First-principles data

crystal & space group & system & functional & density of states within about 0.2 eV of the Fermi energy [states/eV per atom] & strain energy per atom [meV atom⁻¹] & uniaxial stress σ (positive in tension) [GPa] \\
\hline
W$_{3}$Mo$_{4}$ & #42 & -0.8% strain applied along the [001] axis & r²SCAN & 0.517 & 1.113 & -2.810 \\